We ran r2SCANh on Ag2O3Si (space group P212121, orthorhombic) (uniaxially strained by -0.8% along [010]) and found that its theoretical bandgap is 1.73 eV.
When Co4Ir2MoTa (space group Cmmm, orthorhombic) is calculated with DFT (PBEsol), the theoretical bandgap is 0.00 eV.